Simulation summary

B3 AlAs, H–C complex (Hᵢ–C(As)), charge -2
functional: DFT-r2SCAN
Bader charge of As (one atom 4.5 Å from the defect's centre): -1.98 e
Bader charge of As (one atom 4.8 Å from the defect's centre): -1.99 e